First-principles data

Formula	Space group	System	Method	Remark	Surface energy per unit area [J m-2]
MgZnS2	#31	(100) surface plane, t_film = 11.7 Å	DFT (PBEsol)	-	0.51
MgScPt	Pnma	(001) surface, 12.4 Å film	HISS	doubtful: it includes the strain energy of another functional's geometry	1.33
Sc2S3	#15	(010) surface plane, t_film = 5.4 Å	hybrid DFT (HSE06)	-	0.53
monoclinic RuP4	-	(010) surface plane, t_film = 4.7 Å	HSEsol	doubtful: it includes the strain energy of another functional's geometry	1.77